Simulation summary

compound  case  method  remark  energy relative to AbC AbbA stacking [meV per unit cell]  interlayer spacing d (between the facing atomic planes) [Å]  potential step (top vacuum minus bottom vacuum) [mV]
bilayer of GaSe-type GaInS2 (S-Ga-In-S from the bottom) on SnS2 with its upper layer shifted 1/6 of the cell's long diagonal from AbC CaaC stacking  bottom-up site labels, anion sites upper case, layers lattice-matched by strain, AbC AbbA located at 1/3  r2SCAN+rVV10  not checked against measurements  47.02  3.499  -414.2